DFT results

formula	case	theory	remark	E_a from the adsorbed state [eV]	saddle-point energy relative to the separated reactants [eV]
OH-covered SiO₂ (101) surface (α-cristobalite model) with 4.9 (Si-O)3Si-OH groups per nm²	etch step (*CH2)2(*O)SiF + HF(g) + NH3(g) → (*CH2)(*O)SiF2 + *CH3 + NH3(g) (HF breaking the Si-C back bond, with NH3 as the proton's relay; CH2 in place of two of the site's O neighbours), surface unit cell of 1.63 nm²	r2SCAN+rVV10	this method missed its lab check on barriers; a higher saddle may lie on the way; the saddle covers only a later part of the step	1.90	0.28